Computed values

GGA-PBEsol run on Pd2Al3 (P-3m1), randomly placed Al atoms on Pd sites, 6.0 per 100 lattice sites, or 15% of the Pd sites finished: closest Pd···Pd contact = 2.86 Å, minimum Pd–Al nearest-neighbor distance = 2.40 Å, closest Al···Al contact = 2.52 Å